First-principles data

* AuCNO (Cmcm): HSE06+D3(BJ) theoretical band gap 2.1 eV
* Ru6SiZn (P4/mmm), on the lattice of Fe6ZnSi: HISS theoretical band gap 0.0 eV
* BeF6NaRb2 (Fm-3m): HSE theoretical band gap 0.0 eV
* CMoV (I-42d), on the lattice of TiVC: r²SCAN theoretical band gap 0.0 eV [lab value: unstrained CMoV (hexagonal): band gap 0 eV (a metal, no gap)]
* ZrMo2O8 (zirconium molybdate) (C2/c), -1% uniaxial strain along [100]: r²SCAN theoretical band gap 3.3 eV
* AgTi2 (I4/mmm), +2% uniaxial strain along [100], other dimensions held: HSE theoretical band gap 0.0 eV
* In6Pt (P4/mmm): HISS+SOC theoretical band gap 0.0 eV
* Hf2S3Se3Ti (P1), at 4.5 GPa: HSE06+D3(BJ) theoretical band gap 0.2 eV